{"formula": "rhombohedral YAgAl2", "sg": "R-3m, No. 166", "xc": "DFT (r2SCAN)", "wavelength (dip in reflectance) [nm]": 600, "reflectance (dip in reflectance) [%]": 51}
{"formula": "cubic SrPtP", "sg": "P2_13, No. 198", "xc": "DFT (r2SCAN)", "wavelength (dip in reflectance) [nm]": 630, "reflectance (dip in reflectance) [%]": 34}
{"formula": "tetragonal AuSn5Te4", "sg": "I4/mmm, No. 139", "xc": "r2SCAN+rVV10", "wavelength (dip in reflectance) [nm]": 550, "reflectance (dip in reflectance) [%]": 67}
{"formula": "monoclinic Sc4PI5", "sg": "C2/m, No. 12", "xc": "r2SCAN+rVV10", "wavelength (dip in reflectance) [nm]": 450, "reflectance (dip in reflectance) [%]": 11}
{"formula": "monoclinic Ag4Se2S", "sg": "C2/m, No. 12", "xc": "DFT (r2SCAN)", "wavelength (dip in reflectance) [nm]": 410, "reflectance (dip in reflectance) [%]": 29}
{"formula": "Zr4Bi2AsP", "sg": "P-3m1", "xc": "DFT (r2SCAN)", "wavelength (dip in reflectance) [nm]": 520, "reflectance (dip in reflectance) [%]": 46}
{"formula": "tetragonal Y5Pt2Sb", "sg": "I4/mcm, No. 140", "xc": "DFT (r2SCAN)", "wavelength (dip in reflectance) [nm]": 500, "reflectance (dip in reflectance) [%]": 33}
{"formula": "tetragonal BiIn4Te3", "sg": "I4/mmm, No. 139", "xc": "r2SCAN+rVV10", "wavelength (dip in reflectance) [nm]": 400, "reflectance (dip in reflectance) [%]": 55}